Within DFT (r2SCAN), Au4Ga4LaSc2Y (C2/m) is found to have an average distance between Y and its 14 nearest neighbours of 3.325 Å and an average distance between La and its 14 nearest neighbours of 3.348 Å.